DFT results

r2SCAN meta-GGA predicts that an O atom (bonded to 2 In and 2 Ga; to 2 In and 1 Ga without the defect; 3.46 Å from the defect) at an O vacancy holding two H (charge +2; as one H on metal and a hydroxyl; the missing O was bonded to 2 Ga and 1 Zn; nearest metals Ga at 1.8 Å, Ga at 1.9 Å, Zn at 2.6 Å, Ga at 2.9 Å and Ga at 3.7 Å) in amorphous In-Ga-Zn oxide (In:Ga:Zn = 1:4:1) (remark: not checked against measurements; a learned potential made the glass; without the cell's charged background, about 0.2 eV higher per unit of positive charge; with the core hole its sign may differ) has an initial-state O 1s binding-energy shift (relative to its element's mean in the defect-free film) of 0.20 eV and an initial-state O 1s binding-energy shift (relative to the same atom without the defect) of 0.63 eV.